Calculated properties

crystal  case  functional  remark  result
two-Si-backed N dangling-bond trap near the Si3N4-on-Si(001) interface  1.6 Å into the amorphous Si3N4 from interface 1, total charge +1, reaction: N-H → bare N + H in a nearby bond  HISS + transition-state theory with a kT/h prefactor  one path at one site in one model; the bonds that change differ from those named; a carrier stays in the bands, so the reacting atoms have another charge; not checked against measurements  log10 of the zero-point-corrected forward rate per second (at 125 °C) -18.1; log10 of the zero-point-corrected forward rate per second (at 400 °C) -5.2
a Si dangling bond (backed by three Si) near the interface of HfSiO4 on Si(001)  0.6 Å into the Si from interface 1, the upper (001) face of Si against HfSiO4, total charge 0, reaction: Si-H + HF → Si-F + H2  r2SCAN + transition-state theory with a kT/h prefactor  one path at one site in one model; not checked against measurements  log10 of the zero-point-corrected forward rate per second (at 125 °C) -2.2; log10 of the zero-point-corrected forward rate per second (at 400 °C) 4.2; log10 of the zero-point-corrected reverse rate per second (at 125 °C) -7.4; log10 of the zero-point-corrected reverse rate per second (at 400 °C) 1.1
V_O near the a-HfO2/1L-WSe2 interface  1.5 Å into the amorphous HfO2 from interface 2, total charge +1, reaction: H in the O vacancy → the vacancy + H on a nearby anion  HISS + transition-state theory with a kT/h prefactor  one path at one site in one model; may include a change elsewhere in the stack; not checked against measurements  log10 of the zero-point-corrected forward rate per second (at 125 °C) -17.3; log10 of the zero-point-corrected forward rate per second (at 400 °C) -4.7; log10 of the zero-point-corrected reverse rate per second (at 125 °C) 7.1; log10 of the zero-point-corrected reverse rate per second (at 400 °C) 9.7
an O vacancy near the interface of amorphous Hf0.5Zr0.5O2 on amorphous SiO2  0.3 Å into the amorphous Hf0.5Zr0.5O2 from interface 1, total charge +2, reaction: H in the O vacancy + H on a nearby anion → the vacancy + H2  HISS + transition-state theory with a kT/h prefactor  one path at one site in one model; may include a change elsewhere in the stack; not checked against measurements  log10 of the zero-point-corrected forward rate per second (at 125 °C) -13.5; log10 of the zero-point-corrected forward rate per second (at 400 °C) -2.5; log10 of the zero-point-corrected reverse rate per second (at 125 °C) -9.4; log10 of the zero-point-corrected reverse rate per second (at 400 °C) 0.0